r2SCAN+U+rVV10 run on CsPb₂MnBr₈ (space group P1̄, triclinic) finished: net magnetic moment μ = 0.33 Bohr magnetons per atom